Calculated properties

beta-SiC by optB88-vdW (remark: doubtful: it includes the strain energy of another functional's geometry) => total energy with respect to the R3m structure -1.07 meV/atom